Computed values

[r2SCAN ΔSCF on r2SCAN+rVV10 geometries] clean (110)-oriented RuAl surface, surface Ru atom (bonded to 6 Al and 4 Ru, and to 2 Cl of the adsorbate; 0.2 Å above the adsorbate-free surface's top heavy atom) beside reacted SnCl4 (split into Cl2Sn (on Ru) and 2 × Cl (on Al and Ru)), adsorbed at an areal density of 1.00/nm² (remark: its lab check passed, but had no case like this; other products may be lower): Ru 3d5/2 CLS relative to the substrate component = 0.21 eV, initial-state Ru 3d5/2 chemical shift referenced to the substrate signal = 0.38 eV, final-state contribution to the Ru 3d5/2 core-level shift relative to the substrate peak = -0.17 eV